According to DFT-PBEsol, alpha-Sn2P2O7 (ε_biax = -1.5% in the (001) plane, all other strains zero) has a strain energy of 2.570 meV atom⁻¹ and an average in-plane normal stress (+ tensile, − compressive) of -1.424 GPa. According to MACE-MPA-0 (machine-learned potential), HfTiNi2Si4 (Pm, monoclinic) (+1% strain applied along the [100] axis) has a strain energy of 0.668 meV atom⁻¹ and a σ (uniaxial, tension positive) of 1.516 GPa. At the MACE-MPA-0 (machine-learned potential) level, TaNbN (Cm, monoclinic) ((001) plane strained biaxially by -1.6%) shows a strain energy of 8.016 meV atom⁻¹ and an average in-plane normal stress (+ tensile, − compressive) of -5.900 GPa. According to PET-OMat-S (machine-learned potential), Fe2Pt2PdNi3 (Pmm2) (-4.5% uniaxial strain along [001]) has a strain energy of 11.05 meV atom⁻¹ and a σ (uniaxial, tension positive) of -6.116 GPa. According to MACE-MPA-0 (machine-learned potential), Zr3MoC4 (C2/m, monoclinic) (+3% strain applied along the [001] axis) has a strain energy of 13.67 meV atom⁻¹ and a σ (uniaxial, tension positive) of 11.56 GPa. According to PET-OMat-S (machine-learned potential), MoWRu4Co2 (P-6m2, hexagonal) ((0001) plane strained biaxially by -1%) has a strain energy of 3.594 meV atom⁻¹ and an average in-plane normal stress (+ tensile, − compressive) of -4.367 GPa. At the DFT-PBEsol level, ScCoSi (Pnma, orthorhombic) (-0.75% strain applied along the [100] axis) shows a strain energy of 0.396 meV atom⁻¹ and a σ (uniaxial, tension positive) of -1.302 GPa. According to DFT-PBE, ScGaO3 (C2/m, monoclinic) ((010) plane strained biaxially by +2.4%) has a strain energy of 11.44 meV atom⁻¹ and an average in-plane normal stress (+ tensile, − compressive) of 6.411 GPa. According to DFT-PBEsol, SiO2 (P6422, hexagonal) (under uniaxial strain of +1.5% in the [1-100] direction, other dimensions fixed) has a strain energy of 1.695 meV atom⁻¹ and a σ (uniaxial, tension positive) of 2.962 GPa. According to EAM (force field), Fe3PtNi8 (Pmmm, orthorhombic) ((100) plane strained biaxially by +1.5%) has a strain energy of 2.040 meV atom⁻¹ and an average in-plane normal stress (+ tensile, − compressive) of 1.832 GPa. According to PET-OMat-S (machine-learned potential), CaMgF4 (P4/mmm, tetragonal) ((100) plane strained biaxially by -1%) has a strain energy of 1.136 meV atom⁻¹ and an average in-plane normal stress (+ tensile, − compressive) of -1.530 GPa. According to DFT-PBE, GaAlAs2 (C222, orthorhombic) ((010) plane strained biaxially by +1.5%) has a strain energy of 3.374 meV atom⁻¹ and an average in-plane normal stress (+ tensile, − compressive) of 1.509 GPa.